DFT results

DFT-HSE06 gives a Si dangling bond (backed by two Ge and one Si) with B in place of the Si near the interface of HfO2/SiO2 on Si0.75Ge0.25(001) strained to Si (0.6 Å into the Si0.75Ge0.25 from interface 4, the lower (001) face of Si0.75Ge0.25 against SiO2) (remark: one site in one model; not checked against measurements) a passivation reaction energy (negative if exothermic) exchanging atoms with α-rhombohedral B and Si (Fermi level at mid-gap of Si0.75Ge0.25) of 0.63 eV.